Calculated properties

Formula & Symmetry & Case & Functional & Remark & Result \\
\hline
α-Al$_{2}$O$_{3}$ & - & complex formed by a carbon substitutional on aluminum and a carbon substitutional on aluminum, charge +3, spin 1/2, about C1 symmetry, nucleus: Al with 6 O at 1.83 to 2.00 Å, 1.89 Å from the atom with the most spin & PBEsol on HSE06 geometries & - & e²qQ/h of ²⁷Al -1.93 MHz; site spin magnetisation (Voronoi-cell integration) -0.005 electrons \\
Ru(0001), with a quarter layer of O in hcp hollows (2×2) & - & surface O atom (bonded to 3 Ru, and to Ru of the adsorbate; 0.1 Å above the adsorbate-free surface's top heavy atom) beside intact adsorbed (benzene)(1,3-cyclohexadiene)ruthenium, coverage 0.99 per nm² & r²SCAN+rVV10 & partly dissociated, with a bond stretched by over 18%; at best metastable, as a reacted form is lower & minimum bond distance r$_{min}$(O–Ru) 2.00 angstrom; longest O–Ru bond length 2.09 angstrom; surface–adsorbate O–Ru bond length 2.38 angstrom \\
In3AlAs4 & P-43m & Pd on In's site, an ordered alloy & DFT-HSE06 & - & nearest-neighbour Pd–As distance, charge state +1 2.44 angstrom; palladium displacement from the lattice site in the +1 charge state 0.08 angstrom \\
surface reaction AlI$_{2}$(ads) + NiCl$_{2}$(ads) → AlClI$_{2}$(ads) + NiCl(ads) on Al-terminated NiAl(100) & - & - & rev-vdW-DF2 & this method puts whole depositions too far uphill; an adsorbate has partly split & ΔE$_{r}$ (each adsorbed species calculated separately) -0.03 eV \\